Within r2SCAN meta-GGA, Sr3Ni2Ga3 (space group C2/m) is found to have a colour CIELAB (L*) of 79, a colour CIELAB (a*) of -2, a colour CIELAB (b*) of 4 and a colour CIELAB (C*) of 5.
hexagonal Sc2TiB6 (space group P6/mmm) was studied in r2SCAN meta-GGA, where its colour CIELAB (L*) equals 73, its colour CIELAB (a*) equals -6, its colour CIELAB (b*) equals 1 and its colour CIELAB (C*) equals 6.
tetragonal YNi2Ge2 (space group I4/mmm) was studied in r2SCAN meta-GGA, where its colour CIELAB (L*) equals 69, its colour CIELAB (a*) equals 0.00, its colour CIELAB (b*) equals -1 and its colour CIELAB (C*) equals 1.
Dy2MgSi2 (space group P4/mbm) was studied in r2SCAN meta-GGA, where its colour CIELAB (L*) equals 75, its colour CIELAB (a*) equals -2, its colour CIELAB (b*) equals 0.00 and its colour CIELAB (C*) equals 2.
tetragonal La2MgAl7 (space group P-4m2) was studied in r2SCAN meta-GGA, where its colour CIELAB (L*) equals 81, its colour CIELAB (a*) equals 1, its colour CIELAB (b*) equals -3 and its colour CIELAB (C*) equals 3.
Within r2SCAN meta-GGA, monoclinic Sr2Rh2P (space group C2/c) is found to have a colour CIELAB (L*) of 77, a colour CIELAB (a*) of -1, a colour CIELAB (b*) of 9 and a colour CIELAB (C*) of 9.
cubic WCrMnGa (space group F-43m) was studied in r2SCAN meta-GGA, where its colour CIELAB (L*) equals 80, its colour CIELAB (a*) equals -2, its colour CIELAB (b*) equals -4 and its colour CIELAB (C*) equals 4.
rhombohedral Zn2GaAl4 (space group R-3m) was studied in r2SCAN meta-GGA, where its colour CIELAB (L*) equals 95, its colour CIELAB (a*) equals -1, its colour CIELAB (b*) equals -1 and its colour CIELAB (C*) equals 1.